* hydroxylated (111)-oriented slab of bixbyite In2O3 with 3.4 bridged OH groups per nm², In atom (in C2H6In; bonded to 2 C, and to 2 O of the surface) of the adsorbed product of the step O-H* + InMe3 → O-InMe2* + CH4, adsorbate coverage of 0.56 per nm²: HSE06 ΔSCF on r²SCAN+rVV10 geometries (remark: not checked against measurements; the product may have lower forms) XPS chemical shift of In 3d5/2 referenced to In bound to 3 C in gaseous In(CH3)3 -1.73 eV
* InP, Be_In–Vac_P pair, charge 0, atom: In with 3 P at 2.60 to 2.66 Å and 1 In at 3.17 Å, 2.1 Å from the defect: PBEsol ΔSCF on r²SCAN geometries (remark: such values missed their lab check, which had only other elements; one k-point can split like atoms by about 0.3 eV) In 3d binding energy shift with respect to the pristine bulk -0.08 eV
* initially bare α-MoO3(010), after replacing 5.4 O per nm² by 2 Cl each, reaction O(surface) + 2 HCl(g) → 2 Cl(surface) + H2O(g), 1.29 nm² cell: rev-vdW-DF2//r²SCAN+rVV10 (remark: not checked against measurements; a rebuilt layer, which a real surface needn't reach; the slab may be too thin) integral reaction energy at this coverage, averaged from zero coverage -0.20 eV, mean reaction energy between 3.1 nm⁻² and this coverage -0.43 eV
* the aqueous conversion of [WF2(OH)2(H2O)2] (distorted octahedral, triplet) to [WF2(OH)2(H2O)] (trigonal bipyramidal, triplet), balanced by liquid water: ωB97M-V/SMD//B3LYP-D4 with no outer waters (remark: not checked against measurements) change in standard Gibbs free energy at 25 °C 18.4 kJ mol⁻¹